Simulation summary

When anatase-type ZrO2 is calculated with GGA-PBEsol (remark: doubtful), the hole effective mass (harmonic mean over directions) is 1.186 m0.
When Sn2Pb2S2SeTe [Pm, #6] (superlattice period 2 + 2) is calculated with GGA-PBEsol (remark: doubtful: the gap is so narrow that the bands may be inverted), the hole effective mass (harmonic mean over directions) is 0.207 m0.
When CsSnIBr2 perovskite [P4/mmm, #123] is calculated with r²SCAN, the hole effective mass (harmonic mean over directions) is 0.056 m0.
When InGaPAs [Pm] is calculated with MS2 (remark: doubtful: the gap is so narrow that the bands may be inverted), the hole effective mass (harmonic mean over directions) is 0.080 m0.
When Cd4Zn2Se3S3 [Pc, #7] (superlattice period 2 + 2) is calculated with PBE+D3(BJ), the hole effective mass (harmonic mean over directions) is 0.258 m0.
When ferroelectric LiTaO3 is calculated with GLLB-SC (remark: doubtful), the hole effective mass (harmonic mean over directions) is 2.232 m0.
When CuAu-ordered GaP0.5As0.5 [P-4m2, #115] is calculated with GLLB-SC, the hole effective mass (harmonic mean over directions) is 0.182 m0.
We ran DFT-LDA on NaLiTa2O6 [R3, #146] and found that its hole effective mass (harmonic mean over directions) is 2.401 m0.
When Ruddlesden–Popper Li2SrTa2O7 [I4/mmm, #139] is calculated with GGA-PBEsol, the hole effective mass (harmonic mean over directions) is 1.504 m0.
When CdHgZn2S2Se2 [P3m1, #156] (superlattice period 3 + 3) is calculated with r²SCAN, the hole effective mass (harmonic mean over directions) is 0.373 m0.
When Zr2GeSiO8 [I-4, #82] is calculated with rSCAN, the hole effective mass (harmonic mean over directions) is 1.558 m0.
When Li3PSe4 [I-42m, #121] is calculated with GGA-PBE, the hole effective mass (harmonic mean over directions) is 1.035 m0.
When OsAsP [P2/m] (1 + 1 superlattice) is calculated with DFT-LDA, the hole effective mass (harmonic mean over directions) is 0.299 m0.
When ZrSnS2Se2 [C2, #5] (superlattice period 1 + 1) is calculated with mBJ (remark: doubtful), the hole effective mass (harmonic mean over directions) is 2.506 m0.
When BaSrMn2O6 [P-3m1] (2 + 2 superlattice) is calculated with r²SCAN (remark: not the ground state; doubtful), the hole effective mass (harmonic mean over directions) is 3.122 m0.
We ran GGA-PBEsol on GaAlSbAs [Cm] (4 + 4 superlattice) and found that its hole effective mass (harmonic mean over directions) is 0.114 m0.